DFT (PBEsol) run on wolframite-type ScTaO4 (remark: without LO-TO splitting) finished: maximum zone-center phonon frequency (no LO-TO splitting) = 816 cm^-1
mBEEF run on rhombohedral sodium rubidium rhodium chloride (Na2RbRhCl6) (No. 146) (remark: doubtful) finished: m_e* = 3.66 mₑ